First-principles data

baddeleyite (zirconium dioxide), C atom occupying an O lattice site paired with a La atom occupying a Zr lattice site, charge +3, on the O site with 3 Zr at 2.05 to 2.16 Å, atom: Zr with 6 O at 2.09 to 2.22 Å and 1 C at 2.47 Å, 2.3 Å from the defect by PBEsol ΔSCF on r²SCAN geometries (remark: such values missed their lab check, which had only other elements) -> Zr 3d core-level binding energy shift from the defect-free crystal 0.49 eV
zircon-type ZrSiO₄, N atom occupying an O lattice site paired with an O vacancy defect, charge -1, atom: Zr with 1 N at 2.12 Å and 6 O at 2.16 to 2.31 Å, 2.1 Å from the defect by r²SCAN ΔSCF (remark: such values missed their lab check, which had only other elements) -> Zr 3d core-level binding energy shift from the defect-free crystal -1.15 eV, Zr 3d BE shift due to initial-state effects, relative to the perfect lattice -0.74 eV, core-hole screening component of the zirconium 3d XPS chemical shift vs. the defect-free crystal -0.41 eV